[r2SCAN meta-GGA] CaZn2GaSi (I-4m2): DOS within ~0.4 eV of E_F = 0.231 states/eV per atom